Calculated properties

Sb2O2Se (I4/mmm) was studied in SevenNet-0 (machine-learned potential), where its isotropic shear modulus μ (Hill approximation) equals 24.10 GPa, its modulus of elasticity (Hill average) equals 65.53 GPa, its elastic constant C11 equals 134.8 GPa, its elastic constant C12 equals 80.28 GPa, its elastic constant C13 equals 44.83 GPa and its elastic constant C33 equals 107.0 GPa. Mg2SnGeP4 (I-4) was studied in PET-OMAD-S (machine-learned potential), where its isotropic shear modulus μ (Hill approximation) equals 26.65 GPa, its modulus of elasticity (Hill average) equals 70.00 GPa, its maximum zone-centre phonon frequency ω_max of the modelled cell equals 369.8 cm-1, its formation energy referenced to the I-42d phases of MgGeP2 and MgSnP2 equals 2.835 meV atom⁻¹, its Hill-averaged Poisson ratio equals 0.313 and its longitudinal acoustic velocity (polycrystalline average) equals 5.504 km/s. RhNi (P4/mmm) was studied in PET-OMAD-S (machine-learned potential), where its isotropic shear modulus μ (Hill approximation) equals 117.7 GPa, its modulus of elasticity (Hill average) equals 306.3 GPa, its elastic constant C11 equals 433.3 GPa, its elastic constant C12 equals 155.3 GPa, its elastic constant C13 equals 203.5 GPa and its elastic constant C33 equals 328.1 GPa. Within PET-OMat-S (machine-learned potential), CdZn4SSe4 (I-4m2) is found to have an isotropic shear modulus μ (Hill approximation) of 24.76 GPa, a modulus of elasticity (Hill average) of 64.59 GPa, an elastic constant C11 of 93.74 GPa, an elastic constant C12 of 25.55 GPa, an elastic constant C13 of 44.86 GPa and an elastic constant C33 of 77.31 GPa. Within PET-OMat-S (machine-learned potential), Nb4TaTi3Si4 (C2/m) is found to have an isotropic shear modulus μ (Hill approximation) of 93.47 GPa, a modulus of elasticity (Hill average) of 236.2 GPa, a maximum zone-centre phonon frequency ω_max of the modelled cell of 412.3 cm-1, a Hill-averaged Poisson ratio of 0.263, a longitudinal acoustic velocity (polycrystalline average) of 6.476 km/s and a vt (polycrystal) of 3.671 km/s. Within PET-OMAD-S (machine-learned potential), Ge4Te3Se (R3m) is found to have an isotropic shear modulus μ (Hill approximation) of 24.81 GPa, a modulus of elasticity (Hill average) of 61.72 GPa, an elastic constant C11 of 82.02 GPa, an elastic constant C12 of 21.77 GPa, an elastic constant C13 of 29.91 GPa and an elastic constant C33 of 45.17 GPa. TlInTeS4 (I-4) was studied in PET-OMAD-S (machine-learned potential), where its isotropic shear modulus μ (Hill approximation) equals 11.79 GPa, its modulus of elasticity (Hill average) equals 29.04 GPa, its maximum zone-centre phonon frequency ω_max of the modelled cell equals 326.1 cm-1, its formation energy referenced to the I4/m phases of In2TeS4 and Tl2TeS4 equals 2.017 meV atom⁻¹, its Hill-averaged Poisson ratio equals 0.232 and its longitudinal acoustic velocity (polycrystalline average) equals 2.537 km/s. Within SevenNet-l3i5+D3(BJ) (machine-learned potential), CaMg5Se6 (C2/m) is found to have an isotropic shear modulus μ (Hill approximation) of 35.90 GPa, a modulus of elasticity (Hill average) of 90.78 GPa, a Hill-averaged Poisson ratio of 0.264, a longitudinal acoustic velocity (polycrystalline average) of 5.160 km/s, a vt (polycrystal) of 2.920 km/s and a Debye characteristic temperature from elastic data of 351.1 K.